DFT results

At the EAM (force field) level, Ti2Pt3 (C2/m) shows a volume of 16 Å³ per atom.